Simulation summary

[r²SCAN] YCoGa5 in P4/mmm, (001) surface: adsorption energy of whole H2O in r2SCAN = -0.84 eV
[r²SCAN] Ta4Mo3Fe in Pmmm, (001) surface: adsorption energy of whole H2O in r2SCAN = -0.80 eV
[r²SCAN] FeIr3Al4 intermetallic in P4/mmm, (1 1 0)-oriented surface: adsorption energy of whole H2O in r2SCAN = -0.76 eV
[r²SCAN] manganese monogermanide in P213, (1 1 0)-oriented surface: adsorption energy of whole H2O in r2SCAN = -0.39 eV
[r²SCAN] Nd4Bi3Te (neodymium bismuth telluride) in I4/mmm, (0 0 1)-oriented surface: adsorption energy of whole H2O in r2SCAN = -0.81 eV
[r²SCAN] Cu21Ag19 intermetallic in P1, (0 0 1)-oriented surface: adsorption energy of whole H2O in r2SCAN = -0.30 eV
[r²SCAN] Ta2Nb2Ru intermetallic in R-3m, (11-20)-oriented surface: adsorption energy of whole H2O in r2SCAN = -0.85 eV
[r²SCAN] Ti3SbN in Cmcm, (1 3 0)-oriented surface: adsorption energy of whole H2O in r2SCAN = -0.79 eV
[r²SCAN] ZrTa2N (zirconium tantalum nitride) in P4/nmm, (0 0 1)-oriented surface: adsorption energy of whole H2O in r2SCAN = -0.69 eV
[r²SCAN] Ti2SiC in P63/mmc, (10-10)-oriented surface: adsorption energy of whole H2O in r2SCAN = -0.96 eV
[r²SCAN] AlB2-type zirconium diboride, (10-11)-oriented surface: adsorption energy of whole H2O in r2SCAN = -0.85 eV
[r²SCAN] Hf5Te4 in I4/m, (110) surface: adsorption energy of whole H2O in r2SCAN = -0.78 eV
[r²SCAN] Zr3Cu4Ge2 (zirconium copper germanide) in P-62m, (11-20)-oriented surface: adsorption energy of whole H2O in r2SCAN = -1.19 eV
[r²SCAN] hcp scandium, (0001)-oriented surface: adsorption energy of whole H2O in r2SCAN = -0.74 eV
[r²SCAN] CuPt-ordered AlGaAs2 in R3m, (11-20)-oriented surface: adsorption energy of whole H2O in r2SCAN = -1.32 eV
[r²SCAN] Ta5Ga2C3 (tantalum gallium carbide) in R-3m, (01-12)-oriented surface: adsorption energy of whole H2O in r2SCAN = -0.83 eV
[r²SCAN] FeRhAs4 (iron rhodium arsenide) in P2/m, (1 1 0)-oriented surface: adsorption energy of whole H2O in r2SCAN = -0.45 eV
[r²SCAN] SnGe (tin germanide) in F-43m, (1 0 0)-oriented surface: adsorption energy of whole H2O in r2SCAN = -0.51 eV
[r²SCAN] molybdenum iron boride in P4/mbm, (2 0 1)-oriented surface: adsorption energy of whole H2O in r2SCAN = -0.85 eV
[r²SCAN] Ta5GeSi2 in I4/mcm, (2 1 3)-oriented surface: adsorption energy of whole H2O in r2SCAN = -1.25 eV
[r²SCAN] Pd5Se4 (palladium selenide) in P21/c, (1 0 -2)-oriented surface: adsorption energy of whole H2O in r2SCAN = -0.47 eV
[r²SCAN] Hf4Fe4Ge7 (hafnium iron germanide) in I4/mmm, (1 0 0)-oriented surface: adsorption energy of whole H2O in r2SCAN = -1.19 eV
[r²SCAN] Ti2Ta3W in P-1, (01-1) surface: adsorption energy of whole H2O in r2SCAN = -0.86 eV
[r²SCAN] L12 SnPd3, (1 1 1)-oriented surface: adsorption energy of whole H2O in r2SCAN = -0.30 eV